{"formula": "GeCrTe₃", "sg": "R3̄, No. 148", "case": "isolated sheet, 2L", "xc": "LDA+U", "electron affinity (EA) [eV]": 4.86}